Calculated properties

HSE06 with spin–orbit coupling run on α-cristobalite AlO4P, free carriers (electrons) finished: thermoelectric power at 600 K and a carrier density of 1e+18 cm⁻³ = -505 uV/K, thermoelectric power at 600 K and a carrier density of 1e+19 cm⁻³ = -309 uV/K, thermoelectric power at 600 K and a carrier density of 1e+20 cm⁻³ = -132 uV/K